DFT results

Within PBEsol, substitutional Zn on the Al site at the Σ3 (111)[1-10] symmetric tilt grain boundary of CsCl-type RhAl (one solute atom per 0.61 nm²) (remark: not checked against measurements) is found to have an impurity segregation energy at the most favourable site with respect to a substitutional lattice site in bulk RhAl (negative = exothermic) of -0.14 eV.